Ti-doped rutile GeO₂ (P42/mnm) with 4.17% of the Ge sites substituted (1.5×10²¹ cm⁻³), periodic dopants in the neutral charge state, lattice vectors of the r2SCAN-relaxed undoped host, spin-orbit effects omitted | TASK on r2SCAN geometries (remark: not checked against measurements) | calculated mean energy of the Ti d level in the gap (above the valence band edge) 3.14 eV | calculated bottom of the Ti d level in the gap (above the valence band edge) 3.12 eV | calculated top of the Ti d level in the gap (above the valence band edge) 3.14 eV | filling of the Ti d level in the gap 0.0 % | share on Ti of the Ti d level in the gap 87 %
Cl elimination from adsorbed SiHCl₃ to adsorbed SiHCl₂ on Si-terminated PtSi(011) (lattice axes b < a < c) carrying 5.1 F/nm², supercell area of 1.58 nm² | harmonic transition-state theory on optB88-vdW//rev-vdW-DF2 (remark: the same calculation in rev-vdW-DF2 missed its lab check on clean surfaces' barriers) | log₁₀ of the forward rate constant k_f (s⁻¹) at 200 °C -6.8 | log₁₀ of the forward rate constant k_f (s⁻¹) at 300 °C -3.6 | log₁₀ of the forward rate constant k_f (s⁻¹) at 400 °C -1.3 | base-10 logarithm of the reaction probability per incident gas molecule at 300 °C, if not blocked by the layer -15.9
CH₃CH₂I adsorbed on ethylbenzene-precovered Ru(0001) (1.3 PhEt/nm²), 1.59 nm² cell, PhEt: ethylbenzene | RPBE//rev-vdW-DF2 (remark: the same calculation in rev-vdW-DF2 missed its lab check on clean surfaces; the clean surface's cell may differ in width) | shift in adsorption energy vs. the clean surface (positive if weaker) 0.36 eV
the gas-phase protolysis MoCl3I + HI → MoCl2I2 + HCl | PW6B95-D3(BJ)//ωB97X-D3(BJ) (remark: the same calculation in ωB97M-V missed its lab check on activation energies; part of the path wasn't followed, so the barrier may be higher) | enthalpy of activation at 298 K (triplet pathway, from separated reactants) 39.8 kJ mol⁻¹
4H-SiC [#186], nearest-neighbor S_C–Ge_Si pair, on the C h site and the Si h site, net spin polarization 0 μB in the +2 charge state and 1 μB in the +1 charge state | DD-r2SCAN + one-dimensional multiphonon theory with HSE06 coupling (remark: the pair isn't bound at some charges; from an extrapolated curve; near or past the s-wave limit, so it only shows fast capture; such values missed their lab check badly, and real capture can be far faster) | electron capture cross section by direct multiphonon emission at 300 K for the defect in charge state +2 1.1e-13 cm²
initially clean buckled-dimer Si(100)-p(2×2) with 10.2 Cl atoms added per nm², one impact of a neutral 35 eV Ar atom, normal incidence, impact parameter 1.55 Å to Cl (0.7 Å below the top) and 1.81 Å to another Cl (1.9 Å below the top), slab at 0 K, depths below the host's highest atom, negative above it | r2SCAN molecular dynamics (remark: one trajectory, not a mean) | projectile's kinetic energy 1 fs into the simulation 35.03 eV | projectile's kinetic energy 6 fs into the simulation 34.96 eV | projectile's kinetic energy 11 fs into the simulation 34.36 eV | projectile's kinetic energy 16.1 fs into the simulation 31.76 eV | projectile's kinetic energy 21.5 fs into the simulation 26.98 eV | projectile's kinetic energy 27.4 fs into the simulation 24.33 eV
TaN [Fm-3m], free-standing 0.22 nm thick (100) film, 1 atomic layer | PBEsol on rescaled r2SCAN geometries (remark: this method missed its lab check on elements' work functions) | workfunction ϕ 4.50 eV
quartz (SiO₂) [#154], nearest-neighbor V_O–C_O pair, spin magnetic moments of 1 and 0 μB in charge states -1 and -2, respectively | r2SCAN + one-dimensional multiphonon theory with HSE06 coupling (remark: the repulsion is overstated; such values missed their lab check badly, and real capture can be far faster) | electron capture cross section by direct multiphonon emission at 300 K for the defect in charge state -1 1.4e-18 cm²
monoclinic Hf₀.₅Zr₀.₅O₂, space group P21/c, anion-doped with carbon (1.56% of anion sites) and containing 1.56% compensating oxygen vacancies, fully relaxed, single Hf₁₆Zr₁₆CO₆₂ SQS | r²SCAN (remark: not checked against measurements) | mean optical dielectric constant 4.81
amorphous Ga-Zn oxide (Ga:Zn = 5:1), Ga atom (bonded to 4 O at 1.84 to 1.88 Å), defect-free, quenched sample 5 | LAK on r2SCAN geometries (remark: such values missed their lab check; a learned potential made the glass) | nuclear quadrupole coupling constant C_Q of ⁷¹Ga -11.3 MHz
HfB₂ [#191], Co_B defect | optB86b-vdW on r2SCAN geometries (remark: not checked against measurements; may not be converged with the cell's size) | solution energy of Co relative to bulk Co and bulk B 2.69 eV
argutite (GeO₂), Cr_Ge defect, charge -1, spin 3/2, about D2h symmetry, nucleus: Cr with 6 O at 1.94 to 1.97 Å, part of the defect and with the most spin | PBEsol on HSE06 geometries | spin density integrated over the atom's Voronoi cell 2.711 electrons
ZnTe, V_Te defect, spin magnetic moments of 0 and 1 μB in charge states +2 and +1, respectively | r2SCAN + one-dimensional multiphonon theory with HSE06 coupling (remark: one charge is never the lowest (negative U); one vibration describes it poorly; near or past the s-wave limit, so it only shows fast capture; such values missed their lab check badly, and real capture can be far faster) | electron capture cross section by direct multiphonon emission at 300 K for the defect in charge state +2 4.4e-12 cm²
N₂H₄* → 2 NH₂* on Cl-precovered Ir(111) (7.8 Cl/nm²), supercell area of 1.03 nm² | RPBE//rev-vdW-DF2 (remark: not checked against measurements; the layer rearranges into a higher form than its reference, and a lower one may exist; the search may have missed a lower arrangement of the layer) | energy change of the surface reaction, each species adsorbed on its own 0.39 eV
hydroxylated α-Al₂O₃(0001) slab carrying 15.3 bridging OH groups per square nanometre, reaction O-H* + AlMeCl2 → O-AlCl2* + CH4 (first ligand exchange), cell area 1.37 nm² | HSE06-D3(BJ)//r2SCAN+rVV10 (remark: r2SCAN+rVV10 missed its lab check on barriers) | intrinsic activation energy (adsorbed state to transition state) 0.84 eV | transition-state energy relative to the separated reactants -1.74 eV | reverse activation energy relative to the adsorbed products 1.71 eV
bare (010)-oriented β-Ga₂O₃ surface, surface Ga atom (bonded to 3 O, and to O of the adsorbate; level with the adsorbate-free surface's top heavy atom) beside reacted AlMe2(OiPr) (split into C4H10AlO (on Ga and O) and CH3 (on Ga)), areal coverage of 0.73 per square nanometer | r2SCAN on r2SCAN+rVV10 geometries (remark: the surface is metastable, as it has a lower form; other products may be lower) | Bader atomic charge q(Ga) in the electronic ground state 1.89 e | Ga Bader charge (core-hole state, incl. hole charge) 2.26 e
thermal ALD of Pt on Pt(111) from Pt(CH3)3Cp, then NH3, then H2, doses: 10 Pa for 2 s then 100 Pa for 10 s then 100 Pa for 10 s, with 5 s purges | a mean-field microkinetic model on rev-vdW-DF2 (worse than guessing on published processes) (remark: this model missed its lab check; the precursor already loosens a ligand as it lands; the model has no sink for the precursor's carbon, so any that stays limits growth; self-limited growth) | net Pt loading per cycle at T = 100 °C 0.27 atoms/nm² | net Pt loading per cycle at T = 400 °C 2.0 atoms/nm²
rhodium thermal ALD on Rh(111), precursor RhH(PF₃)₄, second reactant O₂, third reactant CH₃OH, doses: 10 Pa for 2 s then 100 Pa for 10 s then 100 Pa for 10 s, with 5 s purges | a mean-field microkinetic model on optB88-vdW//rev-vdW-DF2 (worse than guessing on published processes) (remark: this model missed its lab check; self-limited growth; the precursor alone deposits more if its residues can form a compound; not yet steady; growth that counts as self-limited may still rise with the dose) | net Rh loading per cycle at T = 200 °C 10 atoms/nm²
hydroxylated (1̄11) surface of monoclinic HfO₂ with 2.3 terminal OH/nm² and 2.3 bridging OH/nm², band of the skeletal bend at S bonded to C and three O (mixed with the bend of OH bonded to two Hf; the higher in wavenumber of 2 such; 4 modes per cell) at the reacting site after the step OH* + MeSO3H → O3SMe* + H2O, 1.3 nm² surface cell | PBEsol (remark: such values missed their lab check in r2SCAN+rVV10; the product may have lower forms) | harmonic vibrational frequency (intensity-weighted average) 522 1/cm
(100) surface of HfF₄, ligand transfer F* + AlCl2(CH3) → Cl* + AlFCl(CH3), which hands Cl to a top Hf atom (originally bonded to 6 F), 1.52 nm² supercell | RPBE//r2SCAN+rVV10 (remark: not checked against measurements) | binding energy of the reactant on the surface before reaction (negative if bound) -0.03 eV | reaction energy from the separated reactants to the separated products 0.13 eV | ΔE_rxn (separated reactants → adsorbed products, before desorption) -0.08 eV | reaction energy of the product desorption step 0.21 eV
a-Si₃N₄ surface model with 4.3 NH₂ sites and 4.3 NH sites per nm², etch step (*N)3SiF + HCl(g) → (*N)2SiClF + *NH (HCl breaking the Si-N back bond), attack on the 1.74 Å bond of the Si with pre-reaction bonds to F (1.61 Å) and N (1.74, 1.74, 1.75 Å), in a cell of 1.16 nm² | r2SCAN+rVV10 (remark: this method missed its lab check on barriers; a higher saddle may lie on the way; its edge-sharing tetrahedra may be unusually reactive; one patch of a glass that a learned potential made; one site of one small amorphous model; the saddle covers only a later part of the step; the surface is metastable, as it has a lower form) | transition-state energy relative to the separated reactants 1.21 eV
amorphous In-Ga-Zn-O (In:Ga:Zn = 2:3:1), In atom (bonded to 5 O; 3.54 Å from the defect) at an O vacancy (charge 0; the missing O was bonded to 2 In, 1 Ga and 1 Zn; nearest metals Zn at 1.6 Å, Ga at 1.7 Å, In at 2.4 Å, In at 2.6 Å and In at 3.5 Å) | LAK on r2SCAN geometries (remark: such values missed their lab check, which had only other elements; a learned potential made the glass) | ¹¹⁵In C_Q 211 MHz
Ti [P63/mmc], Se on Ti's site at the top of the slip by 1/3[-12-10] on (10-10) | r²SCAN (remark: this method probably overstates the magnetism) | nearest-neighbour distance of Se at the site closest to the fault plane 2.628 angstrom | Se nearest-neighbour distance far from the fault plane 2.837 angstrom
clean AlAs(110) surface, reaction Sb(CH3)3(g) → Sb(CH3)2* + CH3* (dissociative adsorption; Sb(CH3)2 goes to the As atom and CH3 to the Al atom) at two bonded surface atoms (bare Al and bare As), cell area 1.36 nm² | r2SCAN+rVV10 (remark: this method missed its lab check on barriers; a higher saddle may lie on the way) | intrinsic activation energy (adsorbed state to transition state) 1.58 eV | transition-state energy relative to the separated reactants 0.31 eV | reverse barrier height 1.96 eV
CN adsorbed on Si-terminated Mo3Si(110) precovered with 17.7 Si per nm², 1.35 nm² cell | RPBE//rev-vdW-DF2 (remark: the same calculation in rev-vdW-DF2 missed its lab check on clean surfaces; the surface itself rearranges; the search may have missed a lower arrangement of the layer) | reaction energy to form it from the gases CH₄, NH₃ and H₂ 3.51 eV | shift in adsorption energy vs. the clean surface (positive if weaker) 0.43 eV
polar orthorhombic (Pca21) HfO2 with Ba on 6.25% of the cation sites and compensating vacancies on 3.12% of the O sites, (001) film at 0% biaxial strain, one quasi-random Hf30Ba2O62 cell, lowest unconstrained path found for polarization reversal in 32 formula units | HSE06 on r2SCAN+rVV10 geometries | calculated E_g (at the transition state) 5.59 eV
interstitial N at the coincidence interface of Al3Sc(111) with N-terminated wurtzite AlN(000-1), area per solute 1.16 nm², supercell with 4:13 surface cells, rotation angle 13.9°, in-plane strains in AlN of 3.2% and 3.2% | r²SCAN (remark: not checked against measurements; an idealized interface, with no sites tried inside the AlN; the fracture surfaces are metastable; the conductor would break within itself first; includes a transfer of charge that parted faces wouldn't have) | surface segregation energy of an interstitial solute from bulk Al₃Sc onto the AlN fracture surface (< 0 when bound) 0.34 eV
IrO₂ [#136], Hf diffusing by the vacancy mechanism, on the Ir sublattice, in a pair with one Ir vacancy | optB86b-vdW on r2SCAN geometries (remark: not checked against measurements; a structure wasn't relaxed in its final electronic state; activation energies built on it missed their lab check) | migration energy along [001] 4.63 eV | upper bound on the barrier to 3D long-range migration, E_m 4.64 eV | energy of the highest solute–vacancy exchange transition state above the lowest-energy solute–vacancy pair 2.81 eV
GeTe [#160], polar rhombohedral, shear system (101̄1)[1̄21̄0], other five stress components relaxed | r²SCAN | ΔV/V_0 at shear strain γ = 1.4% 0.0 % | ΔV/V_0 at shear strain γ = 2.4% 0.0 % | ΔV/V_0 at shear strain γ = 3% 0.0 % | ΔV/V_0 at shear strain γ = 3.5% 0.0 % | ΔV/V_0 at shear strain γ = 4.4% 0.3 % | ΔV/V_0 at shear strain γ = 5.2% 0.4 %
adsorbed manganese cluster of 2 atoms on single-layer MoSe₂, non-reacted adsorption configuration | HSE06+D3(BJ)//r2SCAN+rVV10 (remark: the same calculation in r2SCAN+rVV10 missed its lab check; rests on an intact structure that is metastable against reacting with the surface) | energy of the heaped or upright form relative to the flat-lying form 1.11 eV
amorphous In-Ga-Zn-O (In:Ga:Zn = 3:2:1), Ga atom (bonded to 4 O at 1.83 to 1.87 Å), pristine, quenched model 6 | r2SCAN with semicore states (remark: such values missed their lab check; a learned potential made the glass) | nuclear quadrupole coupling constant C_Q of ⁷¹Ga -13.7 MHz
InP, nearest-neighbor P_In–P_In pair, charge +1, spin 1/2, about C1 symmetry, nucleus: P with 4 In at 2.56 to 2.59 Å, 4.21 Å from the atom with the most spin | PBEsol on HSE06 geometries (remark: this charge is never the stable one; the isotropic part lacks core polarization; in a test radical the isotropic part was over 25% off the all-electron value) | ³¹P isotropic hyperfine interaction a_iso 107 MHz | dipolar ³¹P hyperfine coupling T (A∥ = A_iso + 2T) 7.34 MHz